First-principles data

SrSn2Te3 [Immm] | HSE06 | calculated smallest direct band-gap energy Eg,dir 1.05 eV | calculated band gap with SOC 0.86 eV | calculated lowest direct bandgap including spin-orbit interaction 0.86 eV
Fe5Ta4Hf [P4/mmm] | r²SCAN | interband contribution to ε2 at 3 eV 20 | interband contribution to ε2 at 5 eV 14
Ti4ZnSbN2 [P-6m2] | r²SCAN | principal component of the electric field gradient at the zinc site -10.3 ×10²¹ V/m² | electric field gradient asymmetry η at the zinc nucleus 0.00 | Zn quadrupolar coupling magnitude 30.4 MHz | highest nuclear quadrupole resonance frequency of zinc 9.13 MHz | principal component of the electric field gradient at the antimony site -21.3 ×10²¹ V/m² | electric field gradient asymmetry η at the antimony nucleus 0.00
Sn23Co6Ho7 [P-3m1] | r²SCAN | unscreened Drude plasma energy 1.93 eV | minimum Drude plasma frequency over polarization directions 1.72 eV | lowest-energy plasmon 14.49 eV | solar absorptance αs (opaque) 40 % | visible transmittance T_vis at a film thickness of 10 nm 15 % | spectral width of the indefinite-permittivity range 0.00 eV